First-principles data

Calculations on ordered Mg0.5Zn1.5Pt3Si (R3m, #160) with PET-OMAD-S (machine-learned potential) (remark: doubtful: the cell and its end members may not have kept one structure) yield a formation energy referenced to the R-3m phases of Mg2Pt3Si and Zn2Pt3Si of -7.279 meV atom⁻¹.